{"formula": "IGZO", "sg": "R3m", "case": "sodium on the indium site, ordered host, 1×10²⁰ defects per cm³ in charge state -2, excluding free-carrier scattering", "xc": "HSE06 (partly with r2SCAN force constants) + T-matrix and Boltzmann transport", "remark": "the same calculation in r2SCAN missed its lab check on dopants that give free carriers; the defect's scattering is probably a little low; the change in the bonds probably reaches beyond the atoms calculated; the real, disordered material conducts heat much less well", "mean phonon scattering rate at 2 THz due solely to defect-induced IFC changes [ns⁻¹]": 61}